Simulation summary

r2SCAN+rVV10 gives C13H12BF2N3 (P-1, #2) a distance to the next valence band of 0.03 eV.
r2SCAN shifted to the HSE06 gap predicts that kyawthuite (bismuth antimonate) (C2/c, #15) has a refractive index at 589 nm (along b) of 2.22, a refractive index at 589 nm (at 7° from c) of 2.24 and a refractive index at 589 nm (nearly perpendicular to the bc plane) of 2.31.